Relaxed structures from a DFT study of Ni(iPr-amd)2 adsorbed on Al/Ni-terminated NiAl(110) precovered with 12.2 Al per nm²

They can include metastable forms and reference structures, such as a clean host or a free molecule. Learned potentials proposed many of the starting structures, and made any amorphous part.

A slab (Al76C16H34N4Ni57), relaxed in rev-vdW-DF2 with the first 56 atoms held:
187
Lattice="14.112 0 0 -4.704 11.6418 0 0 0 27.5" pbc="T T F"
Ni 0 0 6
Ni 7.056 0 6
Al 4.704 0.832 6
Al 11.76 0.832 6
Ni 2.352 1.663 6
Ni 9.408 1.663 6
Al 0 2.495 6
Al 7.056 2.495 6
Ni 4.704 3.326 6
Ni 11.76 3.326 6
Al 2.352 4.158 6
Al 9.408 4.158 6
Ni 0 4.989 6
Ni 7.056 4.989 6
Al -2.352 5.821 6
Al 4.704 5.821 6
Ni 2.352 6.652 6
Ni 9.408 6.652 6
Al 0 7.484 6
Al 7.056 7.484 6
Ni -2.352 8.316 6
Ni 4.704 8.316 6
Al 2.352 9.147 6
Al 9.408 9.147 6
Ni 0 9.979 6
Ni 7.056 9.979 6
Al -2.352 10.81 6
Al 4.704 10.81 6
Ni 3.528 0 8.037
Ni 10.584 0 8.037
Al 1.176 0.832 8.037
Al 8.232 0.832 8.037
Ni 5.88 1.663 8.037
Ni 12.936 1.663 8.037
Al 3.528 2.495 8.037
Al 10.584 2.495 8.037
Ni 1.176 3.326 8.037
Ni 8.232 3.326 8.037
Al -1.176 4.158 8.037
Al 5.88 4.158 8.037
Ni 3.528 4.989 8.037
Ni 10.584 4.989 8.037
Al 1.176 5.821 8.037
Al 8.232 5.821 8.037
Ni -1.176 6.652 8.037
Ni 5.88 6.652 8.037
Al 3.528 7.484 8.037
Al 10.584 7.484 8.037
Ni 1.176 8.316 8.037
Ni 8.232 8.316 8.037
Al -1.176 9.147 8.037
Al 5.88 9.147 8.037
Ni -3.528 9.979 8.037
Ni 3.528 9.979 8.037
Al 1.176 10.81 8.037
Al 8.232 10.81 8.037
Ni 14.1 0.01 10.037
Ni 9.433 1.678 10
Al 7.062 2.486 10.039
Ni 4.711 3.32 10.038
Ni 11.786 3.352 10.034
Ni 0.025 4.976 10.015
Ni 7.061 4.975 10.047
Ni -2.341 8.337 10.022
Ni -0.017 9.954 10.037
Ni 2.339 11.605 10.035
Al 4.696 0.816 10.067
Al 11.765 0.831 10.117
Ni 2.361 1.649 10.055
Al 0.012 2.495 10.124
Al 2.341 4.145 10.11
Al 9.421 4.173 10.063
Al -2.331 5.841 10.111
Al 4.7 5.831 10.068
Ni 2.316 6.628 10.114
Ni 9.422 6.65 10.066
Al 7.043 7.475 10.061
Ni 4.677 8.329 10.072
Al 2.321 9.113 10.104
Al 9.419 9.146 10.069
Ni 7.06 9.97 10.053
Al -2.351 10.811 10.069
Al 4.725 10.817 10.088
Al -0.014 7.451 10.189
Al 1.154 0.816 12.037
Al 8.259 0.827 11.976
Al 10.6 2.492 12.009
Al -1.15 4.22 12.025
Ni 5.892 1.692 12.06
Al 3.559 2.507 12.07
Ni 8.233 3.323 12.052
Al 5.909 4.126 12.09
Ni 3.562 5.036 12.098
Al 8.188 5.79 12.105
Ni 5.864 6.668 12.145
Al 10.628 7.463 12.052
Ni 8.228 8.285 12.055
Al -1.144 9.139 12.095
Al 5.846 9.133 12.127
Ni -3.479 9.954 12.123
Ni 3.514 9.975 12.082
Al 1.125 10.845 12.061
Al 8.237 10.791 12.051
Ni 10.53 4.996 12.169
Al 1.159 5.81 12.238
Al 3.516 7.499 12.163
Ni -1.23 11.625 12.161
Ni 12.945 1.638 12.271
Ni 1.216 3.311 12.319
Ni 1.184 8.272 12.34
Ni 5.916 11.583 12.31
Ni -1.103 6.777 12.775
Al 4.792 1.017 14.122
Al 7.307 2.119 14.099
Al 4.934 5.675 14.134
Al 9.347 9.175 14.094
Al 2.299 9.55 14.109
Al 9.514 3.645 14.207
Al 2.743 4.179 14.181
Al 6.979 7.506 14.224
Al 4.272 11.318 14.249
Al -0.317 3.069 14.313
Al 11.936 5.099 14.323
Al -2.232 10.659 14.256
Al 13.828 0.306 14.441
Al 11.345 1.477 14.353
Al 2.122 1.713 14.442
Al 9.434 6.34 14.497
Al 6.824 10.288 14.52
Al -2.45 7.822 14.562
Al 0.197 7.916 14.657
H 2.966 7.355 15.204
Al 0.362 10.554 15.667
Ni -1.558 9.297 16.157
N 0.518 6.978 16.338
C 2.953 7.31 16.309
H 1.98 5.405 16.407
H 3.924 6.899 16.625
H 2.865 8.335 16.703
C 1.817 6.432 16.814
H 9.64 7.353 16.96
H 2.762 10.794 17.038
H 2.752 1.625 17.082
C -0.588 6.669 17.078
H -3.413 11.119 17.116
N -1.592 7.531 17.163
H 6.768 1.568 17.323
H -1.633 4.825 17.323
H 0.12 4.641 17.355
H 10.254 8.932 17.467
N 0.783 10.845 17.5
H 1.059 1.743 17.621
C -0.701 5.285 17.69
N -1.492 10.706 17.68
C 10.128 7.888 17.787
C 2.045 1.318 17.87
C 2.174 11.114 17.92
C -2.767 11.429 17.959
C 7.22 0.956 18.118
H 8.311 1.088 18.055
H 11.27 6.152 18.198
C -2.654 7.238 18.155
C -0.34 11.132 18.194
C 1.942 6.377 18.349
H 3.005 6.355 18.627
H 9.441 7.864 18.646
H 2.372 1.775 18.815
H -0.738 5.283 18.788
H 1.472 5.497 18.801
H 1.49 7.276 18.796
H 2.408 9.19 18.913
H 6.892 1.342 19.093
C 2.659 10.244 19.085
H 4.621 1.359 19.239
H 3.754 10.325 19.17
C -3.524 11.042 19.24
H -4.532 11.486 19.193
H -3.642 9.961 19.348
C 4.442 0.299 19.466
C -2.143 7.695 19.53
H -1.852 8.753 19.489
H -1.257 7.118 19.834
H 3.527 0.215 20.056
H 2.233 10.544 20.053
H 0.573 11.592 20.083
H -3.043 11.426 20.15
H -2.918 7.563 20.301

A slab (Al76Ni56), relaxed in rev-vdW-DF2 with the first 56 atoms held:
132
Lattice="14.112 0 0 -4.704 11.6418 0 0 0 27.5" pbc="T T F"
Ni 0 0 6
Ni 7.056 0 6
Al 4.704 0.832 6
Al 11.76 0.832 6
Ni 2.352 1.663 6
Ni 9.408 1.663 6
Al 0 2.495 6
Al 7.056 2.495 6
Ni 4.704 3.326 6
Ni 11.76 3.326 6
Al 2.352 4.158 6
Al 9.408 4.158 6
Ni 0 4.989 6
Ni 7.056 4.989 6
Al -2.352 5.821 6
Al 4.704 5.821 6
Ni 2.352 6.652 6
Ni 9.408 6.652 6
Al 0 7.484 6
Al 7.056 7.484 6
Ni -2.352 8.316 6
Ni 4.704 8.316 6
Al 2.352 9.147 6
Al 9.408 9.147 6
Ni 0 9.979 6
Ni 7.056 9.979 6
Al -2.352 10.81 6
Al 4.704 10.81 6
Ni 3.528 0 8.037
Ni 10.584 0 8.037
Al 1.176 0.832 8.037
Al 8.232 0.832 8.037
Ni 5.88 1.663 8.037
Ni 12.936 1.663 8.037
Al 3.528 2.495 8.037
Al 10.584 2.495 8.037
Ni 1.176 3.326 8.037
Ni 8.232 3.326 8.037
Al -1.176 4.158 8.037
Al 5.88 4.158 8.037
Ni 3.528 4.989 8.037
Ni 10.584 4.989 8.037
Al 1.176 5.821 8.037
Al 8.232 5.821 8.037
Ni -1.176 6.652 8.037
Ni 5.88 6.652 8.037
Al 3.528 7.484 8.037
Al 10.584 7.484 8.037
Ni 1.176 8.316 8.037
Ni 8.232 8.316 8.037
Al -1.176 9.147 8.037
Al 5.88 9.147 8.037
Ni -3.528 9.979 8.037
Ni 3.528 9.979 8.037
Al 1.176 10.81 8.037
Al 8.232 10.81 8.037
Ni 14.108 0.006 10.044
Ni 9.415 1.694 10.001
Ni 11.769 3.323 10.02
Ni -0.01 4.995 10.021
Ni 2.344 6.624 10.001
Ni -2.349 8.311 10.044
Ni 4.698 8.341 10.03
Al 9.396 9.135 10.039
Al -2.342 10.824 10.039
Ni 2.356 11.618 10.03
Al 11.758 0.825 10.12
Al 4.72 0.854 10.08
Ni 2.367 1.678 10.056
Al 0.009 2.492 10.115
Al 7.043 2.494 10.086
Ni 4.704 3.349 10.096
Al 2.349 4.144 10.107
Al 9.41 4.173 10.107
Ni 7.055 4.968 10.096
Al 4.716 5.824 10.086
Al 11.749 5.824 10.115
Ni 9.392 6.639 10.056
Al 0.001 7.492 10.12
Al 7.039 7.463 10.08
Al 2.322 9.129 10.082
Ni 0.006 9.994 10.051
Ni 7.049 9.965 10.051
Al 4.733 10.83 10.082
Al 8.272 0.83 11.983
Al 10.585 2.491 12.018
Al -1.177 4.159 12.016
Al 1.173 5.828 12.018
Al 3.486 7.489 11.984
Ni -3.529 9.98 11.999
Ni 3.526 9.981 12.033
Ni 3.529 0.005 12.063
Al 1.184 0.841 12.059
Ni 8.185 3.314 12.136
Ni 3.573 5.005 12.136
Al 10.574 7.476 12.059
Ni 8.228 8.314 12.064
Al 5.838 9.115 12.121
Al -1.175 9.154 12.051
Al 1.215 10.846 12.121
Al 8.229 10.806 12.051
Ni 5.862 1.684 12.19
Al 3.553 2.526 12.159
Al 5.879 4.159 12.232
Al 8.205 5.793 12.159
Ni 5.895 6.636 12.191
Ni 12.955 1.639 12.258
Ni 1.219 3.305 12.289
Ni 10.537 5.013 12.291
Ni -1.197 6.679 12.258
Ni 1.148 8.395 12.334
Ni 5.906 11.568 12.333
Al 9.436 9.188 14.082
Al -2.383 10.772 14.082
Al 4.727 0.825 14.24
Al 7.336 1.952 14.197
Al 9.526 3.641 14.239
Al 2.231 4.676 14.238
Al 4.42 6.366 14.198
Al 7.03 7.494 14.242
Al 2.883 8.798 14.222
Al 4.171 11.164 14.221
Al 11.302 1.429 14.345
Al -0.339 3.082 14.329
Al -2.014 5.236 14.329
Al 0.457 6.89 14.346
Al 13.852 0.352 14.452
Al -2.094 7.966 14.451
Al 0.18 9.678 14.498
Al 6.873 10.284 14.496
Al 2.156 1.894 14.554
Al 9.602 6.423 14.553
